DFT results

reaction tmm* → CH2C(CH)CH2* + H* on Ru(10-15), tmm: trimethylenemethane
functional: rev-vdW-DF2
remark: this method missed its lab check
activation energy from the adsorbed reactant: 0.62 eV

the reaction AlHBr* → AlH* + Br* on Al/Sc-terminated Al3Sc(111)
functional: r²SCAN+rVV10//rev-vdW-DF2
remark: the same calculation in rev-vdW-DF2 missed its lab check
activation energy from the adsorbed reactant: 0.25 eV

SiH2* → SiH* + H* on Ni(111)
functional: RPBE//rev-vdW-DF2
activation energy from the adsorbed reactant: 0.02 eV

dissociation of adsorbed CHNH2 into adsorbed CNH2 and an adsorbed H atom on Ni-terminated δ-Ni2Si(100) (axes b < a < c)
functional: r²SCAN+rVV10//rev-vdW-DF2
remark: the same calculation in rev-vdW-DF2 missed its lab check
activation energy from the adsorbed reactant: 0.81 eV

Ta(C2H5)Cl4* → Ta(C2H4)Cl4* + H* on the Al-terminated Al3Ta(110) surface
functional: optB88-vdW//rev-vdW-DF2
remark: the same calculation in rev-vdW-DF2 missed its lab check; the barrier may be too low, as DFT didn't follow the whole path
activation energy from the adsorbed reactant: 0.63 eV

SiH2* → SiH* + H* on Ir(211)
functional: r²SCAN+rVV10//rev-vdW-DF2
remark: the same calculation in rev-vdW-DF2 missed its lab check; the saddle is mainly another motion than the bond's breaking
activation energy from the adsorbed reactant: 0.05 eV

the reaction Mo((CH3)3CNH)(NH2)* → Mo((CH3)3CN)(NH2)* + H* on Mo/N-terminated β-Mo2N(001)
functional: RPBE//rev-vdW-DF2
remark: the program warned about an electronic state; the barrier may be too low, as DFT didn't follow the whole path
activation energy from the adsorbed reactant: 1.01 eV

Si2Cl6* → 2 SiCl3* on Si-terminated TaSi2(10-12)
functional: rev-vdW-DF2
remark: this method missed its lab check; a lower path, on which other bonds change too, may exist; DFT didn't follow the whole path
activation energy from the adsorbed reactant: 0.61 eV
energy of the activated complex relative to the reactant in the gas phase: 0.09 eV